DFT results

triclinic ordered ZnS0.1Te0.9 (P1, no. 1), Vac_Te^× center (site 6 of 9), relative to the pure elements, supercell of 40 atoms | LDA (remark: doubtful: it includes the strain energy of another functional's geometry) | defect formation energy: 3.31 eV